Calculations on AgNa3I3Br (Pm-3m, cubic) with HSE06 yield a C44 of 8.50 GPa, a Poisson's ratio (Voigt–Reuss–Hill average) of 0.295, a speed of sound (longitudinal, polycrystalline) of 2.822 km s⁻¹, a transverse elastic wave velocity in the polycrystal of 1.521 km s⁻¹ and a θ_D from the mean sound velocity of 161.0 K.
Calculations on SnMoTi2 (Ama2, orthorhombic) with r2SCAN yield a ΔH_f of -0.27 eV per atom.
With PET-OMAD-S (machine-learned potential), we obtain for ordered Ga0.5Al0.5P (R3m, rhombohedral) (under biaxial strain of +1.5% in the (0001) plane) an E_strained − E_unstrained of 4.928 meV per atom and a mean in-plane stress σ_∥ (positive = tensile) of 2.551 GPa.
Calculations on Ta3HfSi2 (Fmm2, orthorhombic) with r2SCAN yield a bulk resistivity at room temperature of 34.1 μΩ cm.
Calculations on ZnHgBeTe3 (Imm2, orthorhombic) with PBEsol yield a direction-averaged hole mass m_h (harmonic mean) of 0.163 mₑ, a Voigt–Reuss–Hill shear modulus of 22.81 GPa, a Young's modulus (Voigt–Reuss–Hill average) of 59.45 GPa, a Poisson's ratio (Voigt–Reuss–Hill average) of 0.303 and a speed of sound (longitudinal, polycrystalline) of 3.514 km s⁻¹.
With HSE06, we obtain for Li2InGaTe4 (I-42m) an electron effective mass m* of 0.16 mₑ.
With B3PW91, we obtain for Bi2As2STe5 (R3m) a calculated smallest valence-to-conduction band gap at the same k-point of 1.081 eV.
With r2SCAN+D4, we obtain for BiLiS2 (R-3m, rhombohedral) (under biaxial strain of +0.75% in the (0001) plane) an E_strained − E_unstrained of 0.808 meV per atom and a mean in-plane stress σ_∥ (positive = tensile) of 0.830 GPa.
With HSE06, we obtain for W2CrCN2 (C2, monoclinic) (pressure: 5 GPa) a magnetic moment of 0.33 Bohr magnetons per atom.
With optB86b-vdW, we obtain for Ra3CaO4 (Cmmm) a volume of 20.8 A^3/atom.
With OFR2, we obtain for HfTi2NbN4 (Pmm2) (remark: doubtful: it includes the strain energy of another functional's geometry) a ΔH_f of -1.76 eV per atom.
With r2SCAN+D3(BJ), we obtain for ZnSiN2 (zinc silicon nitride) (R3m, rhombohedral) (pressure: 5 GPa) a unit-cell edge length a of 3.019 angstrom, a c lattice constant of 15.38 angstrom, a D_calc of 4.985 g/cm³, a ⟨d_NN⟩ of 1.759 angstrom, a smallest first-neighbour distance of nitrogen of 1.633 angstrom and a d_max from N to its first coordination shell of 2.062 angstrom.
With HSE06, we obtain for PbSi7C2Ge6 (Imm2) (+0.8% uniaxial strain along [001]) a near-Fermi-level density of states (DOS, window half-width ≈ 0.4 eV) of 0.151 states/eV per atom.
Calculations on ordered Zr0.5Ti0.5PtSi (P-4m2, tetragonal) (under biaxial strain of -0.8% in the (100) plane) with r2SCAN yield a volume of 17.8 A^3/atom.
Calculations on B3AlP3As (Amm2) with GFN1-xTB (tight binding) yield a near-Fermi-level density of states (DOS, window half-width ≈ 0.2 eV) of 0.008 states/eV per atom.
With HISS, we obtain for Ga3Sc2La (P4/mmm, tetragonal) (remark: without LO-TO splitting) a highest phonon wavenumber at q = 0 (without LO–TO splitting) of 235 cm⁻¹.
Calculations on CuAgCa2P2 (P-6m2, hexagonal) with PBEsol yield a C33 of 87.03 GPa, a C44 of 38.55 GPa, a Poisson's ratio (Voigt–Reuss–Hill average) of 0.250, a speed of sound (longitudinal, polycrystalline) of 5.427 km s⁻¹, a transverse elastic wave velocity in the polycrystal of 3.133 km s⁻¹ and a θ_D from the mean sound velocity of 387.4 K.
Calculations on ZnSr3N2O (P4/mmm, tetragonal) with HSE06 yield a ΔH_f of -1.18 eV per atom.
With r2SCAN, we obtain for BiKSSe (R3m, rhombohedral) a volume of 28.9 A^3/atom.
Calculations on Ti3MoN4 (P-6m2) with LAK yield a ΔH_f of -1.31 eV per atom.
With PBEsol, we obtain for ordered Mg0.2Hg0.6Zn0.2Te (R3m, rhombohedral) (remark: without LO-TO splitting) a highest phonon wavenumber at q = 0 (without LO–TO splitting) of 263 cm⁻¹.
With PBEsol, we obtain for cubic double perovskite MnSr2TeO6 (remark: not the ground state) a maximum spin magnetic moment on a single atom of 3.991 μB, a Poisson's ratio (Voigt–Reuss–Hill average) of 0.311, a speed of sound (longitudinal, polycrystalline) of 6.134 km s⁻¹, a transverse elastic wave velocity in the polycrystal of 3.209 km s⁻¹ and a θ_D from the mean sound velocity of 456.6 K.
Calculations on Ir2Bi2SeS (P21) with LDA yield a volume of 19.8 A^3/atom.
Calculations on Ga2AlP2As (Imm2) with DD-RSH-CAM yield a calculated E_g of 2.15 eV.